Computed values

Formula & Symmetry & Case & Theory & Remark & Lattice thermal conductivity (LTC) with 1 × 10^21 defects/cm^3 at T = 300 K [W/(m·K)] \\
\hline
4H-SiC & P63mc & Be on C's site, 4H polytype, quasi-cubic (k) C site, charge +4, Be relaxed off the site, like an interstitial beside a vacancy, no free-carrier scattering, averaged over directions & HSE06 (partly with r2SCAN force constants) + T-matrix and Boltzmann transport & the same calculation in r2SCAN missed its lab check on dopants that give free carriers; the defect's scattering is probably a little low; rough, as it's largely extrapolated to long waves; from a small supercell, whose images affect the defect strongly & 88.5 \\